Calculated properties

crystal & space group & system & theory & remark & result \\
\hline
amorphous 2:1:3 indium-gallium-zinc oxide & - & O atom (bonded to 2 Ga and 2 Zn; 3.98 Å from the defect) at an O vacancy holding one H (charge +1; as H on metal; the missing O was bonded to 1 In, 1 Ga and 1 Zn; nearest metals Zn at 1.9 Å, In at 2.2 Å, In at 3.0 Å, Zn at 3.1 Å and Zn at 3.1 Å) & HSE06 on r2SCAN geometries & such values missed their lab check; a learned potential made the glass; includes a lasting rearrangement of the glass & electric quadrupole coupling constant C_Q of the O-17 nucleus -4.19 MHz \\
h-BN & P63/mmc & B on N's site next to O on N's site, at the measured lattice, charge -1 & r²SCAN & such values missed their lab check & initial-state EB(defective) − EB(pristine) for N 1s, averaged over 2 atoms 2.2 Å from the defect center -0.75 eV; initial-state ΔBE(N 1s) vs. defect-free crystal (single atom at r = 2.9 Å from defect center) -1.63 eV; initial-state EB(defective) − EB(pristine) for N 1s, averaged over 2 atoms 3.3 Å from the defect center -0.11 eV; N 1s binding energy shift from the defect-free crystal in the initial-state approximation, for one atom 3.4 Å from the defect centre (lower value of 2 site types at this distance) -1.65 eV; mean N 1s BE shift vs. defect-free bulk in the initial-state approximation (2 atoms 3.4 Å from the defect centre, higher-valued of 2 groups at this distance) -1.19 eV; N 1s binding energy shift from the defect-free crystal in the initial-state approximation, for one atom 3.8 Å from the defect centre (lower value of 2 site types at this distance) -1.24 eV \\
4H-SiC(0001):H, one H per outermost Si atom & - & recoil ejection of C from the surface, kick 50° from the outward normal at a random open azimuth to the C atom, which has 4 C-Si bonds to the surface and lies 2.10 Å below the highest atom, 0.98 nm² cell at 0 K, one trajectory after a recoil of 21.06 eV & r2SCAN molecular dynamics & - & kinetic energy of the carbon atom's motion normal to the surface at 4.67 fs into the trajectory 6.37 eV; kinetic energy of the carbon atom's motion normal to the surface at 10.02 fs into the trajectory 4.89 eV; kinetic energy of the carbon atom's motion normal to the surface at 16.2 fs into the trajectory 4.37 eV; kinetic energy of the carbon atom's motion normal to the surface at 22.5 fs into the trajectory 3.56 eV; kinetic energy of the carbon atom's motion normal to the surface at 28.93 fs into the trajectory 2.72 eV; kinetic energy of the carbon atom's motion normal to the surface at 37.51 fs into the trajectory 1.91 eV \\
gas-phase ligand-exchange reaction MoHCl3 + BH3 → MoH2Cl2 + BH2Cl & - & - & collision-limit rate theory on CCSD(T)//ωB97X-D3(BJ) & not checked against measurements; no saddle was found, and the real rate may be far lower & log10 of the upper-bound bimolecular rate constant in cm³/(molecule·s) at 100 °C (high-pressure limit) -15.1; log10 of the upper-bound bimolecular rate constant in cm³/(molecule·s) at 200 °C (high-pressure limit) -13.5; log10 of the upper-bound bimolecular rate constant in cm³/(molecule·s) at 300 °C (high-pressure limit) -12.6; log10 of the upper-bound bimolecular rate constant in cm³/(molecule·s) at 400 °C (high-pressure limit) -11.8 \\